Q: What does r²SCAN give for MgSnSi₂O₇ in C2, No. 5 (on the lattice of MgTiSi2O7)?
A: The median energy of the optical transitions is 12.79 eV.

Q: What does LDA give for C₇H₃ClN₂O₂ in P1̄, No. 2?
A: The theoretical smallest direct gap is 2.578 eV.